Computed values

tetragonal platinum(II) sulfide (101), 9.0 Å slab by DFT (r2SCAN) → mean nearest-neighbour distance 2.272 Å, film thickness (nucleus to nucleus) 7.465 Å, smallest interatomic separation 2.223 Å
arsenic(III) sulfide, two-dimensional structure by DFT (PBEsol) → mean nearest-neighbour distance 2.267 Å, geometric thickness (center to center of the outermost atoms) 2.672 Å, a-axis length 4.153 Å, b-axis length 11.38 Å, average distance d$_{avg}$ from S to the 2 nearest atoms 2.287 Å